Compound  Case  Theory  Remark  ¹⁷O quadrupolar coupling constant C_Q [MHz]
a-InGaZnO4 cooled at a rate of 3 × 10¹² K/s  O atom (bonded to 2 Ga and 1 Zn at 1.82 to 1.99 Å), defect-free, quenched sample 5  r2SCAN with semicore states  such values missed their lab check; a learned potential made the glass  4.27